DFT results

Compound	Symmetry	Functional	net magnetic moment μ [μB/atom]
MgAl2Se4	Fd-3m	r²SCAN+rVV10	0.0
Rh3ZnGa2	P-3m1	r2SCAN	0.0
ZrRhSi	Pnma	r2SCAN	0.0
Mg3Sc2Ge3O12	Ia-3d	r2SCAN	0.0
K2Ba2Pt	R3m	r²SCAN+rVV10	0.0
Au2S	Pn-3m	r²SCAN+rVV10	0.0
Li3SbBr6	C2/m	r²SCAN+rVV10	0.0
NaMnSb	Cmcm	r²SCAN+rVV10	0.0